N-terminated rock-salt TaN(111)/fcc Al(111) interface, lower crystal first, 13:16 ratio of surface cells, max. strain 0.4%, 14° between close-packed directions of adjacent crystals
functional: LAK + Landauer transport
remark: the same calculation in r2SCAN missed its lab check on sharp joins of pure metals; an idealized interface; a layer is distorted or partly rebuilt
specific resistance: 5.13 fΩ m²
Landauer–Büttiker conductance per unit area: 0.1727 ×10¹⁵ S/m²